## vacuum-separated Hf₀.₅Zr₀.₅O₂ (011) slab containing 6 cation planes and constructed from the non-centrosymmetric orthorhombic structure (space group Pca2_1), polarization along the c axis, alternating Hf/Zr layers, bare surfaces
r²SCAN+rVV10 results
remark: not checked against measurements; includes the effect of the field from its faces' net charge; it may have no barrier to the lower form; only metastable
excess normal force per unit width per face along the 5.25 Å cell edge (positive in tension): 0.03 N/m
surface excess stress per side of the slab, at right angles to the 5.25 Å cell axis (negative if compressive): 4.22 N/m
excess shear stress abs(σ_12) per slab surface (axis 1 along the 5.25 Å lattice vector): 0.92 N/m